Compound	Symmetry	Theory	Result
Sn2Ti5C3(0001) surface	R-3m	r2SCAN	surface formation energy 1.98 J m-2
SnP2S6	R3	perturbation theory (r2SCAN)	ε_inf specified in the AMSET settings 6.2
CuK2As	Cmcm	HSEsol	ion-clamped dielectric constant 5.61; wavenumber of the lowest optical phonon at the Γ point 68 1/cm; max. Gamma-point phonon frequency (incl. LO/TO splitting) 291 1/cm
BeAs2	I4122	strained cells' stresses (r2SCAN)	P-wave modulus (AMSET input) 122 GPa